crystal & space group & system & method & remark & photon energy at which the absorption coefficient reaches 1 μm⁻¹ with spin-orbit coupling [eV] \\
\hline
Cs4Ni2Te5S & P1, No. 1 & gap: HSE06, wavelength: 589, thickness: 500 & r2SCAN with spin-orbit coupling, by independent particles and with the shift to HSE06's gap, where absorption reaches 1 per μm & - & 1.56 \\
Ac4TeSeS4 & P2/m & gap: HSE06, wavelength: 589, thickness: 500 & r2SCAN with spin-orbit coupling, by independent particles and with the shift to HSE06's gap, where absorption reaches 1 per μm & 0.41 eV above the gap & 3.46 \\
LaTa3W2MoS12 & P2_1/m, No. 11 & gap: HSE06, wavelength: 343, thickness: 500 & r2SCAN with spin-orbit coupling, by independent particles and with the shift to HSE06's gap, where absorption reaches 1 per μm & - & 1.56 \\